First-principles data

compound; symmetry; case; experimental value; theory; remark; result
T′-La2CuO4; I4/mmm; +0.5% uniaxial strain along [100]; -; DFT (PBEsol); doubtful; electronic density of states near the Fermi level (within about 0.2 eV) 0.134 states/eV per atom
SbRuO3; R3c; -; -; DFT (PBEsol); -; formation energy per atom -0.94 eV per atom
MoHfS₄; #65; -; -; DFT (PBEsol); -; electronic density of states near the Fermi level (within about 0.2 eV) 0.718 states/eV per atom
CdS; #194; -; CdS (P63mc): density = 4.82 g/cm³ (300 K); DFT (PBE); -; "crystal density 5.664 g/cc; mean nearest-neighbour distance 2.767 Å; lattice parameter a 3.883 Å; cell parameter along the c axis 6.487 Å; min. NN distance for Cd 2.767 Å"